DFT results

Au₃Fe (space group #139)
functional: PBEsol+DMFT
largest persistent d-electron local moment in the paramagnet: 2.801 Bohr magnetons
maximum equal-time d-shell moment: 2.882 Bohr magnetons

Mo₂HfN₂ (space group #71), at the lattice parameters of HfTi₂N₂
functional: PBEsol+DMFT
largest persistent d-electron local moment in the paramagnet: 0.076 Bohr magnetons
maximum equal-time d-shell moment: 1.738 Bohr magnetons
m*/m_band: 1.110

Sr2AgCuS4 (space group C2/m)
functional: PBEsol+DMFT
largest persistent d-electron local moment in the paramagnet: 0.010 Bohr magnetons
maximum equal-time d-shell moment: 0.410 Bohr magnetons

AuFe₄Ti (space group #216)
functional: PBEsol+DMFT
largest persistent d-electron local moment in the paramagnet: 1.533 Bohr magnetons
maximum equal-time d-shell moment: 2.251 Bohr magnetons
m*/m_band: 3.635

Al₂Ru (space group #139)
functional: PBEsol+DMFT
largest persistent d-electron local moment in the paramagnet: 0.068 Bohr magnetons
maximum equal-time d-shell moment: 1.383 Bohr magnetons
m*/m_band: 1.099

NiTaSi (space group #216), -1% (001) biaxial strain
functional: PBEsol+DMFT
largest persistent d-electron local moment in the paramagnet: 0.037 Bohr magnetons
maximum equal-time d-shell moment: 1.033 Bohr magnetons
m*/m_band: 1.054

half-Heusler NiLuSb (space group #216)
functional: PBEsol+DMFT
largest persistent d-electron local moment in the paramagnet: 0.007 Bohr magnetons
maximum equal-time d-shell moment: 0.948 Bohr magnetons

RhAsS (space group #198)
functional: PBEsol+DMFT
largest persistent d-electron local moment in the paramagnet: 0.034 Bohr magnetons
maximum equal-time d-shell moment: 1.180 Bohr magnetons

Fe3SnAl2 (space group P4/mmm)
functional: PBEsol+DMFT
largest persistent d-electron local moment in the paramagnet: 0.677 Bohr magnetons
maximum equal-time d-shell moment: 1.757 Bohr magnetons
m*/m_band: 1.688

Co₂ZrLaGe₂ (space group #164)
functional: PBEsol+DMFT
largest persistent d-electron local moment in the paramagnet: 0.214 Bohr magnetons
maximum equal-time d-shell moment: 1.447 Bohr magnetons
m*/m_band: 1.300

SnInNi (space group #139)
functional: PBEsol+DMFT
largest persistent d-electron local moment in the paramagnet: 0.042 Bohr magnetons
maximum equal-time d-shell moment: 0.940 Bohr magnetons
m*/m_band: 1.134

Pt₂VSe₄Te₂ (space group #12)
functional: PBEsol+DMFT
largest persistent d-electron local moment in the paramagnet: 1.984 Bohr magnetons
maximum equal-time d-shell moment: 2.457 Bohr magnetons
m*/m_band: 3.194

MnCo₄Fe (space group #191)
functional: PBEsol+DMFT
largest persistent d-electron local moment in the paramagnet: 1.655 Bohr magnetons
maximum equal-time d-shell moment: 2.652 Bohr magnetons
m*/m_band: 2.126

NbCrBa₂SO₅ (space group #107)
functional: PBEsol+DMFT
remark: not the ground state
largest persistent d-electron local moment in the paramagnet: 2.957 Bohr magnetons
maximum equal-time d-shell moment: 3.120 Bohr magnetons

gamma′-AlNi₃ (space group #221)
functional: PBEsol+DMFT
largest persistent d-electron local moment in the paramagnet: 0.152 Bohr magnetons
maximum equal-time d-shell moment: 0.999 Bohr magnetons
m*/m_band: 1.650

ZnNb₂Sc (space group #123)
functional: PBEsol+DMFT
largest persistent d-electron local moment in the paramagnet: 0.177 Bohr magnetons
maximum equal-time d-shell moment: 1.781 Bohr magnetons
m*/m_band: 1.122